First-principles data

With r²SCAN+rVV10, we obtain for the band of the antisymmetric Hf-O stretch of O bonded to C and Hf (one mode per cell) at the reacting site after the step O-H* + Hf(OEt)4 → O-Hf(OEt)3* + EtOH on hydroxylated (101) face of α-cristobalite SiO2 with 4.9 OH nm⁻² present as single silanols (in-plane cell area of 1.6 nm²) (remark: the product may have lower forms) a mean length of the stretching bonds of 1.924 Å, a Cartesian force constant between the bond's two atoms (along the bond) of 22.2 eV/Å² and a share of the named motion in the band of 68 %. Calculations on the band of the antisymmetric Si-C stretch of CH3 bonded to Si (mixed with the rock of CH3 bonded to Si; one mode per cell) at the reacting site after the step SiMe3(NMe2) → SiMe3* + NMe2* on pristine Au(111) slab (in-plane cell area of 1.2 nm²) with r²SCAN+rVV10 (remark: the real surface's full reconstruction is left out; the product may have lower forms) yield a mean length of the stretching bonds of 1.874 Å, a Cartesian force constant between the bond's two atoms (along the bond) of 13.9 eV/Å² and a share of the named motion in the band of 50 %.